monoclinic Zr8O2N3 in C2/m, no. 12, neutral vacancy on the N sublattice (V_N)
functional: r2SCAN
change in total supercell magnetisation on introducing a vacancy: 0.00 μB

monoclinic Mo3ZnSi5 in C2, no. 5
functional: r2SCAN
shear modulus: 153 GPa
E-modulus: 368 GPa

MoBe12 in I4/mmm, (310) surface
functional: r2SCAN
specific surface energy: 2.5 J/m2

trigonal AlSiCN in P3m1, no. 156
functional: HSE06
computed bandgap: 2.0 eV

orthorhombic GeAs2O7 in Pnn2, no. 34
functional: G0W0 with spin-orbit coupling
computed bandgap: 5.8 eV

trigonal KYHf2Te2O12 in P-3, no. 147
functional: HSE06
computed direct gap E_g^dir: 5.05 eV

rhombohedral BiSb4Te2 in R-3m, no. 166
functional: vdW-DF-cx
cell volume per atom: 31 Å3/atom

monoclinic Lu3CuS5 in P2/m, no. 10
functional: r2SCAN+rVV10
crystallographic density D_x: 6.36 g cm⁻³
E_hull (compound itself excluded from the hull): 55 meV per atom
E_coh: 5.62 eV per atom

SrMnGe in P4/nmm
functional: HSE06
computed direct gap E_g^dir: 0.30 eV

CuMg3AlTe5 in P1
functional: HSE06
computed direct gap E_g^dir: 2.67 eV

(111)-oriented CrB-type NbB surface
functional: r2SCAN
remark: on (111), nearest to Nb
r2SCAN E_act for NH3_ads dissociation: 0.92 eV
r2SCAN TS energy for NH3 dissociation relative to the gas-phase molecule and clean surface: -0.31 eV

(210)-oriented tetragonal Lu5Co4Ge10 surface in P4/mbm, no. 127, spin-paired calculation
functional: r2SCAN
specific surface energy: 1.5 J/m2